DFT results

| formula | symmetry | system | theory | remark | work function φ [eV] |
|---|---|---|---|---|---|
| NbCu2 | P63/mmc | (10-10) surface, 4.2 Å film | r²SCAN+SOC | - | 3.92 |
| YFe4Sn6 | - | (001)-oriented slab, thickness ≈ 9 Å, indices referred to the ordered cell, Ge substituted for the outermost Sn | AM05 | - | 4.63 |
| Ti2Ir3Sn2 | R3m | (11-20) surface, 11.0 Å film | BEEF-vdW | - | 4.48 |
| MgPd4Sn2 | R-3m | (0001) facet, 14.5-Å-thick slab | r²SCAN+SOC | - | 4.31 |
| SrInN | - | (100)-oriented slab, ≈10-Å-thick layer, indices in the ordered crystal's lattice basis | rev-vdW-DF2 | - | 3.21 |
| Mg5In4Al | P4/mmm | (101) surface, 9.4 Å film | optB88-vdW | - | 4.02 |
| NbNi4 | Imma | (001) facet, 18.3-Å-thick slab | HSE06 | - | 4.60 |
| Hf3V2S10 | C2/m | isolated sheet, 2-layer stack | rVV10 | - | 6.16 |
| ScZrZn2 | P4/mmm | (110) facet, 9.2-Å-thick slab | r²SCAN+SOC | - | 3.90 |
| CaAg4Zn2 | I4/mmm | (101) facet, 12.5-Å-thick slab | mTASK | doubtful | 3.60 |
| Ba2Pt3Zn6 | P-62m | (10-10) surface, 6.8 Å film | r²SCAN+SOC | - | 2.66 |
| IrAl3 | P6_3/mmc | (0001) facet, 11.6-Å-thick slab | r²SCAN+rVV10 | - | 3.74 |
| Sr2IrNiO6 | I4/m | (100) facet, 10.9-Å-thick slab | PBEsol | - | 4.95 |
| Sc2PtPd | Fm-3m | (110) facet, 13.8-Å-thick slab | HSE06 | - | 3.59 |
| marcasite-type NiSe2 | - | (100) facet, 9.7-Å-thick slab | MS-PBEl | - | 4.96 |
| PdAuSnSb | P3m1 | (11-20) facet, 8.4-Å-thick slab | HSE06 | - | 4.67 |
| Ta3S4 | P63/m | (0001) surface, 5.0 Å film | N12 | - | 4.03 |
| In2CoNiSb2 | - | (11-20) film, about 9 Å thick ({110} on the underlying cubic axes), with Au for the outermost Co | WC | - | 4.24 |
| Heusler TiCo2Al | Fm-3m | (110) facet, 6.1-Å-thick slab | LDA | - | 4.92 |
| Mg5ZnGa6 | Immm | (001) facet, 6.3-Å-thick slab | HSE06 | - | 3.82 |
| LaRhPdSi2 | I-4m2 | (100) surface, 8.3 Å film | AM05 | - | 3.69 |
| BaMgAu2Ga | I-4m2 | (100) facet, 4.4-Å-thick slab | BEEF-vdW | - | 2.92 |
| LaNi2SnP | - | (100) film, about 11 Å thick (on the ordered crystal's own axes) | PBEsol | - | 3.86 |
| Co3PdNi2 | P-6m2 | (11-20) surface, 3.8 Å film | HSE06 | - | 4.29 |
| MgRuAs | P-62m | (10-10) facet, 5.8-Å-thick slab | r²SCAN+SOC | - | 4.17 |
| Ta2Te3 | - | isolated sheet | TM | - | 4.30 |
| Hf4NbC2N3 | I4mm | (110) facet, 6.8-Å-thick slab | PBEsol | - | 2.68 |
| ZrTa2C | Cmmm | (100) surface, 9.6 Å film | r²SCAN | - | 4.46 |
| Pd2Te | - | (001) film, about 12 Å thick, with Ni for the outermost Pd | LDA | - | 4.65 |
| RhNi5Cu6 | P2/m | (001) facet, 12.3-Å-thick slab | r²SCAN | doubtful | 4.92 |
| Sc2BiTe | R-3m | (11-20) facet, 4.2-Å-thick slab | HSE06 | - | 3.50 |
| FeCoSi | - | (010)-oriented slab, ~7 Å thick, outermost Co replaced by Zr | r²SCAN | doubtful | 3.60 |